Computed values

crystal, space group, theory, D_calc [g/cc], energy relative to competing phases [meV atom⁻¹], cohesive energy [eV per atom]
orthorhombic Al1 Cd1 S1 Sb1, Pca2_1, r²SCAN+rVV10, 4.56, 46, 3.28